First-principles data

Compound; Symmetry; Functional; Result
Mg2CdCu3O6; R32, rhombohedral; DFT-PBEsol; "density 5.400 g/cc; average nearest-neighbor distance ⟨dNN⟩ 2.016 Å; unit cell dimension a 6.145 Å; c-axis length 12.63 Å; mean distance between the copper site and the 4 closest atoms 2.065 Å"
Pb2BiAsO6; P4/mmm; DFT-PBEsol; "density 9.232 g/cc; average nearest-neighbor distance ⟨dNN⟩ 2.169 Å; unit cell dimension a 4.168 Å; c-axis length 8.225 Å; mean distance between the arsenic site and the 2 closest atoms 1.903 Å"